Within PBE, BaPt2 [P4332] is found to have a formation energy from the elements of -0.53 eV atom⁻¹.
Experimentally, SnS2 (berndtite, P-3m1) has a formation enthalpy of -40 kcal/mol. Within r2SCAN+rVV10, SnS2 (tin disulfide) [I-42d] is found to have a formation energy from the elements of -0.41 eV atom⁻¹.
Within r2SCAN+rVV10, CaPbTi2O6 [Amm2] is found to have a formation energy from the elements of -3.04 eV atom⁻¹.
Experimentally, TiTe2 (P-3m1) has a formation enthalpy of -50.9 kcal/mol, or -0.736 eV/atom. 1T-TiTe2 [P-3m1] was studied in r2SCAN+rVV10, where its formation energy from the elements equals -0.83 eV atom⁻¹.
When HfO2 (monoclinic, P21/c) is measured, the formation enthalpy is -1144.7 kJ/mol (298 K). anatase hafnium oxide [I41/amd] was studied in HSE06, where its formation energy from the elements equals -3.63 eV atom⁻¹.
Tl4SrS3 [I4/mcm] was studied in r2SCAN+rVV10, where its formation energy from the elements equals -0.86 eV atom⁻¹.
Within PBE, YCoAl2 [Cmcm] is found to have a formation energy from the elements of -0.54 eV atom⁻¹.
SrTh2N2H4 [I4/mmm] was studied in r2SCAN, where its formation energy from the elements equals -1.16 eV atom⁻¹.